According to r2SCAN ΔSCF on r2SCAN+rVV10 geometries, a surface In atom (bonded to 3 P, and to C of the adsorbate; level with the adsorbate-free surface's top heavy atom) beside the adsorbed product of the step ZnEt2 → ZnEt* + Et* on bare InP(110) surface (surface concentration Γ = 0.68 nm⁻²) (remark: its lab check passed, but had no case like this; the product may have lower forms) has a ΔBE(In 3d5/2) vs. the substrate peak of -0.33 eV, an initial-state In 3d5/2 chemical shift referenced to the substrate signal of -0.59 eV and a core-hole screening contribution to the In 3d5/2 BE shift relative to the substrate signal of 0.26 eV.
At the r2SCAN ΔSCF on r2SCAN+rVV10 geometries level, an In atom (in C2H6In; bonded to 2 C, and to 2 O of the surface) of the adsorbed product of the step O-H* + InMe3 → O-InMe2* + CH4 on hydroxylated monoclinic (-111) HfO2 with surface densities of 2.3 × 10¹⁴ cm⁻² terminal OH, 2.3 × 10¹⁴ cm⁻² bridging OH and 2.3 × 10¹⁴ cm⁻² H2O (surface concentration Γ = 0.76 nm⁻²) (remark: not checked against measurements; the product may have lower forms) shows a binding-energy shift ΔEB of the In 3d5/2 peak from In with 3 C neighbours in trimethylindium vapour of -1.05 eV, an In 3d5/2 initial-state shift vs. In bonded to 3 C in gas-phase InMe3 of -0.03 eV and a final-state term of the In 3d5/2 CLS (total minus initial-state part) relative to In bonded to 3 C in gaseous InMe3 of -1.02 eV.